Computed values

FeCo5Al4 intermetallic, (110)-oriented slab, thickness ~8 Å, Sn replacing the outermost Al atoms by DFT-PBEsol → average DOS within approximately ±0.2 eV of the Fermi level 0.552 states/eV per atom, degree of spin polarisation around E_F -8.90 %, largest local magnetic moment (spin contribution) 2.731 μ_B
TiV3 intermetallic in No. 129, (1 0 0) facet, 4.5 Å thin film by DFT-r2SCAN → E_surf 2.34 J/m^2
TiTaSn4 intermetallic in No. 140, Zr-for-Ta substitution (ZrTa), site fraction 1/4 by rev-vdW-DF2 (remark: doubtful: it includes the strain energy of another functional's geometry) → energy of substitution -0.65 eV
ScVO4 (scandium vanadate) in No. 13, neutral vanadium antisite on the Sc site, 48-atom host supercell by DFT-HSE06 → mean outward displacement of first-shell atoms from the defect site 0.007 Å, largest atomic shift in the host crystal 0.374 Å
niobium vanadium tin sulfide (NbV2Sn2S10) in No. 164, Sb-for-Sn substitution (Sb_Sn), site fraction 1/6 by DFT-r2SCAN → average DOS within approximately ±0.4 eV of the Fermi level 0.444 states/eV per atom, degree of spin polarisation around E_F 62.06 %, net spin magnetization integrated over the cell 7.55 μ_B, largest local magnetic moment (spin contribution) 1.309 μ_B
Ru2CoCuAl4 intermetallic in No. 99, (1 1 0) facet, 4.2 Å thin film by LDA+SOC (remark: doubtful) → electron work function 4.95 eV
scandium indium aluminum nitride (Sc3InAl4N8) in No. 6 by DD-r2SCANH → computed max. energy gap near E_F 4.493 eV, computed energy gap between occupied and unoccupied states 4.493 eV
Ge5Si2C9 in No. 6 by DFT-PBEsol → unit cell dimension a 6.002 Å, unit-cell edge length b 2.774 Å, c-axis lattice parameter 11.10 Å, conventional unit cell angle β 102.6 deg
Ni5Al3 intermetallic in No. 65 by DFT-HSE06 → average DOS within approximately ±0.4 eV of the Fermi level 0.303 states/eV per atom
RhPCl2 in No. 156, 2D form, 1 layer thick by optB86b-vdW (remark: doubtful) → IP 7.07 eV
In3GaPAs3 in No. 156, (11-20) facet, 4.2 Å thin film by DFT-PBEsol → computed smallest valence-to-conduction band gap at the same k-point 1.767 eV
magnesium zinc telluride (MgZnTe2) in No. 122, (1 1 0) facet, 6.7 Å thin film by DFT-HSE06 → nearest-neighbor distance averaged over all atoms 2.641 Å, height difference between the highest and lowest nuclei in the film 4.898 Å, smallest interatomic separation 2.582 Å